{"formula": "NdScTe3", "sg": "R3c", "xc": "r2SCAN", "remark": "4f moments left out", "net moment [μB/atom]": 0.0}
{"formula": "LiYTe2", "sg": "R-3m", "xc": "r2SCAN+rVV10", "net moment [μB/atom]": 0.0}
{"formula": "triclinic RbNbB2O6", "sg": "No. 2", "xc": "r2SCAN", "net moment [μB/atom]": 0.0}
{"formula": "hexagonal BaBr2", "sg": "No. 189", "xc": "r2SCAN+rVV10", "net moment [μB/atom]": 0.0}